Calculated properties

When Ba2SrY3Ag3In3 (Imm2, No. 44) is calculated with PBEsol, the formation energy is -0.26 eV/atom.

We ran HSE06 on Se substituting for Te (site 3 of 3) in Sc5SiTe5 (P-1) (1 in 15) (remark: doubtful: it includes the strain energy of another functional's geometry) and found that its substitution energy is -0.71 eV.

We ran EV93 on Sc2MnPt9 (P4/mmm) and found that its density of states within about 0.4 eV of the Fermi level is 0.695 states/eV per atom, its spin polarisation near the Fermi level is 14.36 % and its largest spin moment on one atom is 3.826 μB.

When Sc5Hf3N8 (R-3m, No. 166) is calculated with TM, the density of states within about 0.4 eV of the Fermi level is 0.192 states/eV per atom.

We ran optB88-vdW on Ti replacing vanadium (Ti_V) in HfVGa (Imma, No. 74) (1 out of 12) (remark: doubtful: it includes the strain energy of another functional's geometry) and found that its substitution energy is -0.06 eV.

When a neutral Sc vacancy in Sc2FeAu (P4/mmm) (32-atom cell, from the pure elements) is calculated with PBEsol, the formation energy is 3.20 eV.

When a neutral native Zn interstitial (Zn_i) in Zn8SeTe7 (Cm, No. 8) (32-atom supercell, elemental reference states) is calculated with WC (remark: doubtful: it includes the strain energy of another functional's geometry), the formation energy is 1.64 eV.

When a neutral Rb monovacancy (VRb) in vacancy-ordered double perovskite Rb2TiBr6 (supercell of 36 atoms) is calculated with r2SCAN (remark: doubtful), the net spin moment of the cell is 1 μB.